First-principles data

Q: What does r²SCAN give for tetragonal C1 Mn2 Ti1 (No. 129)?
A: The V/N is 12.1 Å^3/atom.

Task: estimate the r2SCAN+rVV10 result for rhombohedral Sr1 Te2 Tl2 (No. 166).
Answer: V/N 36.0 Å^3/atom

Q: What does r²SCAN give for monoclinic Al7 Pt4 Sc3 (No. 12)?
A: The V/N is 17.0 Å^3/atom.

Task: estimate the r²SCAN result for orthorhombic Bi2 La1 O8 Ru1 (No. 65).
Answer: V/N 15.3 Å^3/atom

Q: What does r²SCAN give for Hf2ZnSi2 (C2/m)?
A: The V/N is 16.3 Å^3/atom.

Q: What does r2SCAN+rVV10 give for C10H10CoN4O4 (P21/c)?
A: The V/N is 8.4 Å^3/atom.

Q: What does r²SCAN give for NiPtZn6 (Fmmm)?
A: The V/N is 13.4 Å^3/atom.

Task: estimate the r²SCAN result for ScRu6Ga5 (Immm).
Answer: V/N 13.9 Å^3/atom